Simulation summary

Q: What does hybrid DFT (HSE06) give for a Si dangling bond (backed by three O) with added SH near the interface of SiO2 on the polar faces of 4H-SiC (4.6 Å into the amorphous SiO2 from interface 1, the Si face (0001) of 4H-SiC against SiO2) (remark: one site in one model; the site was built around H, so may be tight; a lower structure may be missing; not checked against measurements)?
A: The binding energy (positive if bound) relative to a free SH radical (charge 0 before and after) is 3.66 eV, the binding energy (positive if bound) relative to a free SH radical (Fermi level at the VBM of 4H-SiC) is 1.60 eV, the binding energy (positive if bound) relative to a free SH radical (Fermi level at mid-gap of 4H-SiC) is 3.16 eV and the binding energy (positive if bound) relative to a free SH radical (Fermi level at the CBM of 4H-SiC) is 3.63 eV.

Task: estimate the hybrid DFT (HSE06) result for an O vacancy with added SH near the interface of amorphous Al2O3 on amorphous InGaZnO4 (a-InGaZnO4 side of interface 1, d = 0.2 Å) (remark: one site in one model; a lower structure may be missing; the passivant doesn't stay bonded at the defect; not checked against measurements).
Answer: binding energy (positive if bound) relative to a free SH radical (charge +2 before and after) 1.12 eV, binding energy (positive if bound) relative to a free SH radical (Fermi level at the VBM of amorphous InGaZnO4) 4.48 eV, binding energy (positive if bound) relative to a free SH radical (Fermi level at mid-gap of amorphous InGaZnO4) 2.42 eV and binding energy (positive if bound) relative to a free SH radical (Fermi level at the CBM of amorphous InGaZnO4) 2.38 eV

Task: estimate the DFT (r2SCAN) result for a Si dangling bond (backed by three Si, a centre of the Pb family) with added SH near the interface of SiO2 on Si(001) (model 3) (0.9 Å into the Si from interface 1) (remark: one site in one model; the site was built around H, so may be tight; a lower structure may be missing; not checked against measurements).
Answer: binding energy (positive if bound) relative to a free SH radical (charge 0 before and after) 3.02 eV, binding energy (positive if bound) relative to a free SH radical (Fermi level at the VBM of Si) 3.02 eV, binding energy (positive if bound) relative to a free SH radical (Fermi level at mid-gap of Si) 3.02 eV and binding energy (positive if bound) relative to a free SH radical (Fermi level at the CBM of Si) 2.85 eV